DFT results

Calculations on BH$_{3}$(a) → BH$_{2}$(a) + H(a) on the Ir(111) surface with a preadsorbed boron density of 21.3 atoms/nm² (lateral cell area: 1.03 nm²) with harmonic transition-state theory on optB88-vdW//rev-vdW-DF2 (remark: the same calculation in rev-vdW-DF2 missed its lab check on clean surfaces' barriers; the surface itself rearranges; the layer rearranges into a higher form than its reference, and a lower one may exist; the search may have missed a lower arrangement of the layer) yield a lg(k$_{fwd}$/s⁻¹) at 200 °C of 10.6, a lg(k$_{fwd}$/s⁻¹) at 300 °C of 11.1, a lg(k$_{fwd}$/s⁻¹) at 400 °C of 11.5, a lg(k$_{rev}$/s⁻¹) at 300 °C, site-normalised, unit coverages of 3.0 and a common logarithm of the reaction probability per molecule striking the surface from the gas at 300 °C of 0.0. With harmonic transition-state theory on rev-vdW-DF2, we obtain for the bond-breaking step RuF5* → RuF4* + fluorine adatom on ruthenium (0001) with a preadsorbed CH3 density of 5.9 nm⁻² (surface cell area 1.02 nm²) (remark: this method missed its lab check on clean surfaces' barriers; may be too fast, as any rise to the separated fragments isn't counted) a lg(k$_{fwd}$/s⁻¹) at 200 °C of 5.7, a lg(k$_{fwd}$/s⁻¹) at 300 °C of 7.0, a lg(k$_{fwd}$/s⁻¹) at 400 °C of 7.9 and a decadic logarithm of the reactive sticking coefficient at 300 °C in the absence of blocking by the layer of 0.0. With harmonic transition-state theory on optB88-vdW//rev-vdW-DF2, we obtain for the reaction Mo(CH$_{2}$CHCH$_{2}$)$_{4}$* + O* → Mo(CH$_{2}$CHCH$_{2}$)$_{3}$(CH$_{2}$CHCH)* + OH* on Mo(110) precovered with 9.1 O per nm² (lateral cell area: 1.75 nm²) (remark: the same calculation in rev-vdW-DF2 missed its lab check on clean surfaces' barriers; may be too fast, as any rise to the separated fragments isn't counted) a base-10 logarithm of the per-site forward rate constant in s⁻¹ at 200 °C and unit coverages of -1.7, a base-10 logarithm of the per-site forward rate constant in s⁻¹ at 300 °C and unit coverages of 0.9 and a base-10 logarithm of the per-site forward rate constant in s⁻¹ at 400 °C and unit coverages of 2.8. Calculations on the reaction Si2H6* → 2 SiH3* on Ni/Si-terminated NiSi(111) precovered with 1.9 (EtCp) per nm² (lateral cell area: 1.54 nm²) with harmonic transition-state theory on RPBE//rev-vdW-DF2 (remark: the barrier may be far too high, as the top wasn't joined to the reactant; no saddle, as the path falls straight to the products; the reactant is unbound in this method, so this means little) yield a lg(k$_{fwd}$/s⁻¹) at 200 °C of 1.0, a lg(k$_{fwd}$/s⁻¹) at 300 °C of 2.6 and a lg(k$_{fwd}$/s⁻¹) at 400 °C of 3.7. With harmonic transition-state theory on optB88-vdW//rev-vdW-DF2, we obtain for the reaction RuCp2* → Ru(cyclo[CCHCHCHCH])(Cp)* + H* on Al/Ru-terminated RuAl(110) (remark: the same calculation in rev-vdW-DF2 missed its lab check on barriers) a lg(k$_{fwd}$/s⁻¹) at 200 °C of 10.8, a lg(k$_{fwd}$/s⁻¹) at 300 °C of 11.2, a lg(k$_{fwd}$/s⁻¹) at 400 °C of 11.5 and a common logarithm of the reaction probability per molecule striking the surface from the gas at 300 °C of 0.0. Calculations on CHCC* → CCC* + H* over the clean Al-terminated D023-ZrAl$_{3}$(110) surface with harmonic transition-state theory on rev-vdW-DF2 (remark: this method missed its lab check on barriers) yield a lg(k$_{fwd}$/s⁻¹) at 200 °C of 2.8, a lg(k$_{fwd}$/s⁻¹) at 300 °C of 4.6, a lg(k$_{fwd}$/s⁻¹) at 400 °C of 5.9 and a lg(k$_{rev}$/s⁻¹) at 300 °C, site-normalised, unit coverages of 1.9. With harmonic transition-state theory on RPBE//rev-vdW-DF2, we obtain for the reaction Cu(iPr-amd)* → Cu(CH3CH(CH3)NC(CH3)NC(CH3)CH3)* + H* on Al/Cu-terminated θ-CuAl2(101) (iPr-amd: N,N'-diisopropylacetamidinate) a lg(k$_{fwd}$/s⁻¹) at 200 °C of 0.6, a lg(k$_{fwd}$/s⁻¹) at 300 °C of 3.0, a lg(k$_{fwd}$/s⁻¹) at 400 °C of 4.7, a lg(k$_{rev}$/s⁻¹) at 300 °C, site-normalised, unit coverages of 6.1 and a common logarithm of the reaction probability per molecule striking the surface from the gas at 300 °C of 0.0. With harmonic transition-state theory on RPBE//rev-vdW-DF2, we obtain for the surface reaction Mo(NH$_{2}$)(PF$_{3}$)$_{2}$(ads) → Mo(PF$_{3}$)$_{2}$(ads) + NH$_{2}$(ads) on Mo/N-terminated β-Mo$_{2}$N(001) a lg(k$_{fwd}$/s⁻¹) at 200 °C of 5.9, a lg(k$_{fwd}$/s⁻¹) at 300 °C of 7.3, a lg(k$_{fwd}$/s⁻¹) at 400 °C of 8.3 and a lg(k$_{rev}$/s⁻¹) at 300 °C, site-normalised, unit coverages of 10.4. Calculations on the reaction (CH3)2NNH2* → N(CH3)2* + NH2* on Rh(111) precovered with 9.9 CO per nm² (1.01 nm² cell) with harmonic transition-state theory on r2SCAN+rVV10//rev-vdW-DF2 (remark: the same calculation in rev-vdW-DF2 missed its lab check on clean surfaces' barriers; the surface itself rearranges; the energy of spin polarization is rev-vdW-DF2's; the layer rearranges into a higher form than its reference, and a lower one may exist; the saddle is mainly another motion than the bond's breaking; the slab's lower magnetic state isn't used; may be too fast, as any rise to the separated fragments isn't counted) yield a lg(k$_{fwd}$/s⁻¹) at 200 °C of -4.5, a lg(k$_{fwd}$/s⁻¹) at 300 °C of -1.2 and a lg(k$_{fwd}$/s⁻¹) at 400 °C of 1.1. With harmonic transition-state theory on r2SCAN+rVV10//rev-vdW-DF2, we obtain for Si$_{2}$Cl$_{6}$* → 2 SiCl$_{3}$* over Si-terminated tetragonal MoSi$_{2}$(112) bearing 9.7 O atoms/nm² (lateral cell area: 1.24 nm²) (remark: the same calculation in rev-vdW-DF2 missed its lab check on clean surfaces' barriers; the surface itself rearranges; the layer rearranges into a lower form than its reference; counts from the reactant's rearranged layer; the top may be too high, as its layer is in a higher form than the reactant's; the search may have missed a lower arrangement of the layer; may include a further rebuilding of the surface; a lower path may have been missed; only an estimate, as no saddle converged; may be too fast, as any rise to the separated fragments isn't counted) a lg(k$_{fwd}$/s⁻¹) at 200 °C of -14.3, a lg(k$_{fwd}$/s⁻¹) at 300 °C of -9.7 and a lg(k$_{fwd}$/s⁻¹) at 400 °C of -6.4. Calculations on CH$_{3}$CHCC(ads) → CH$_{3}$CCC(ads) + H(ads) on CoSi$_{2}$(110) with mixed Co/Si termination with harmonic transition-state theory on RPBE//rev-vdW-DF2 yield a lg(k$_{fwd}$/s⁻¹) at 200 °C of 6.6, a lg(k$_{fwd}$/s⁻¹) at 300 °C of 7.8, a lg(k$_{fwd}$/s⁻¹) at 400 °C of 8.6 and a lg(k$_{rev}$/s⁻¹) at 300 °C, site-normalised, unit coverages of 6.9. With harmonic transition-state theory on r2SCAN+rVV10//rev-vdW-DF2, we obtain for the reaction SiH2SiH2* → 2 SiH2* on Ni-terminated δ-Ni2Si(100) (axes b < a < c) precovered with 2.9 PF3 per nm² (lateral cell area: 1.05 nm²) (remark: the same calculation in rev-vdW-DF2 missed its lab check on clean surfaces' barriers; the layer rearranges into a higher form than its reference, and a lower one may exist; an earlier saddle may be higher) a lg(k$_{fwd}$/s⁻¹) at 200 °C of 2.6, a lg(k$_{fwd}$/s⁻¹) at 300 °C of 4.5, a lg(k$_{fwd}$/s⁻¹) at 400 °C of 5.8 and a lg(k$_{rev}$/s⁻¹) at 300 °C, site-normalised, unit coverages of 4.9. With harmonic transition-state theory on r2SCAN+rVV10//rev-vdW-DF2, we obtain for the reaction Cu(CF3C(O)CC(CF3)O)(cod)* → Cu(cod)* + CF3C(O)CC(CF3)O* on Al/Cu-terminated η2-CuAl(001) (axes b < c < a) (cod: 1,5-cyclooctadiene) (remark: the same calculation in rev-vdW-DF2 missed its lab check on barriers) a lg(k$_{fwd}$/s⁻¹) at 200 °C of 10.7, a lg(k$_{fwd}$/s⁻¹) at 300 °C of 11.1, a lg(k$_{fwd}$/s⁻¹) at 400 °C of 11.3 and a lg(k$_{rev}$/s⁻¹) at 300 °C, site-normalised, unit coverages of 3.5.